First-principles data

amorphous GeSe2, reaction Ge-Se + H2S → Ge-SH + H-Se of one molecule with one Ge-Se bond, at one 2.36 Å bond picked as typical, with the attacked Ge bonded to 4 Se, and the leaving Se to 2 Ge at an angle of 102° to the bond, with the molecule beside it, before it reacts by r2SCAN+rVV10 (remark: a learned potential made the glass) => attacked-Ge Bader charge 0.97 e, Bader charge of the leaving selenium -0.47 e, Bader charge on the S atom of the molecule 0.03 e, QTAIM charge of the transferred H atom -0.03 e
amorphous-phase GeS<sub>2</sub>, reaction Ge-S + HCl → Ge-Cl + H-S of one molecule with one Ge-S bond, reactant state with the molecule at the site, one scissile bond of 2.35 Å picked for a low-energy TS, attacked Ge centre bearing 2 S, departing S bearing 2 Ge at 83° to the scissile bond by r2SCAN+rVV10 (remark: a learned potential made the glass) => attacked-Ge Bader charge 0.91 e, Bader charge of the leaving sulfur -0.78 e, Bader charge on the Cl atom of the molecule -0.34 e, QTAIM charge of the transferred H atom 0.34 e